With GGA-PBEsol, we obtain for the (110) face of LaPt2SnP (No. 129) (film 8.9 angstroms in thickness) a DOS within ~0.2 eV of EF of 0.602 states/eV per atom. With r²SCAN, we obtain for the (001) face of TaV5W6 (No. 71) (film 13.0 angstroms in thickness) a DOS within ~0.2 eV of EF of 0.862 states/eV per atom. Calculations on the (10-10) face of V2CrB6 (No. 191) (film 4.4 angstroms in thickness) with GGA-PBEsol yield a DOS within ~0.2 eV of EF of 0.390 states/eV per atom and a largest atomic spin magnetic moment of 0.000 μ_B. Calculations on CrCu8 (No. 139) with r²SCAN yield a DOS within ~0.2 eV of EF of 0.326 states/eV per atom, a spin polarization near the Fermi level of -7.06 % and a largest atomic spin magnetic moment of 3.553 μ_B. With r²SCAN, we obtain for Ti2VCN2 (No. 139) a DOS within ~0.2 eV of EF of 0.400 states/eV per atom. Calculations on RhCo2 (No. 129) with optPBE-vdW yield a DOS within ~0.2 eV of EF of 1.331 states/eV per atom, a spin polarization near the Fermi level of -27.48 % and a largest atomic spin magnetic moment of 1.629 μ_B. Calculations on a (10-10) film of Ba2LaAg6 (thickness ≈ 7 Å, indexed as {11-20} in the underlying hexagonal cell, Hg substituted for the outermost Ag) with WC (remark: doubtful) yield a DOS within ~0.2 eV of EF of 0.904 states/eV per atom. With rev-vdW-DF2, we obtain for the (100) surface of Sc2Co2Zn (Immm) (9.8 Å film) a DOS within ~0.2 eV of EF of 0.754 states/eV per atom. Calculations on Zr3Te (No. 123) with r2SCAN+D3(BJ)-ATM yield a DOS within ~0.2 eV of EF of 0.730 states/eV per atom and an average Fermi velocity of 3.856 10⁵ m/s. Calculations on the (101) face of CaSc2Pt3 (No. 123) (film 12.4 angstroms in thickness) with r2SCAN+SOC (remark: doubtful) yield a DOS within ~0.2 eV of EF of 0.591 states/eV per atom. With LDA (VWN), we obtain for a sheet of niobium(IV) telluride (NbTe2) (No. 194) (2 layers thick) a DOS within ~0.2 eV of EF of 0.845 states/eV per atom. Calculations on the (0001) face of Fe6Co (No. 166) (film 5.7 angstroms in thickness) with GGA-PBEsol yield a DOS within ~0.2 eV of EF of 1.121 states/eV per atom, a spin polarization near the Fermi level of -33.00 % and a largest atomic spin magnetic moment of 2.864 μ_B. With GGA-PBEsol, we obtain for Ag2CrO2 (No. 164) a DOS within ~0.2 eV of EF of 0.508 states/eV per atom, a spin polarization near the Fermi level of 87.94 % and a largest atomic spin magnetic moment of 2.303 μ_B. With HSE12s, we obtain for the (101) face of Sc6C2Bi3 (No. 139) (film 13.0 angstroms in thickness) a DOS within ~0.2 eV of EF of 0.410 states/eV per atom. Calculations on a (001) film of PtNi2 (thickness of about 11 Å, with substitution of the outermost Ni by Co) with GGA-PBEsol yield a DOS within ~0.2 eV of EF of 1.424 states/eV per atom, a spin polarization near the Fermi level of -64.32 % and a largest atomic spin magnetic moment of 2.044 μ_B. With HSE06, we obtain for the (010) face of LaCoC (No. 14) (film 9.3 angstroms in thickness) a DOS within ~0.2 eV of EF of 0.158 states/eV per atom. With r²SCAN, we obtain for Mg6AuGa (No. 139) a DOS within ~0.2 eV of EF of 0.321 states/eV per atom. Calculations on the (11-20) face of SrPdGa2 (No. 166) (film 4.3 angstroms in thickness) with GGA-PBEsol yield a DOS within ~0.2 eV of EF of 0.653 states/eV per atom. Calculations on Ti2NbSi6 (No. 21) with LDA yield a DOS within ~0.2 eV of EF of 0.313 states/eV per atom. Calculations on the (0001) face of Ta5W2 (No. 166) (film 6.5 angstroms in thickness) with BEEF-vdW yield a DOS within ~0.2 eV of EF of 1.429 states/eV per atom. With LDA, we obtain for a (100) film of Rh2Ge (about 11 Å thick) a DOS within ~0.2 eV of EF of 0.883 states/eV per atom. Calculations on Ca3Co4Ga2 (No. 12) with r²SCAN yield a DOS within ~0.2 eV of EF of 0.416 states/eV per atom, a spin polarization near the Fermi level of -1.20 % and a largest atomic spin magnetic moment of 1.506 μ_B. With r²SCAN, we obtain for the (100) face of Zr6B2CS3 (No. 12) (film 7.5 angstroms in thickness) (remark: doubtful) a DOS within ~0.2 eV of EF of 0.246 states/eV per atom. With r²SCAN, we obtain for the (10-10) face of Pd6Ge2S (No. 189) (film 12.0 angstroms in thickness) a DOS within ~0.2 eV of EF of 0.414 states/eV per atom.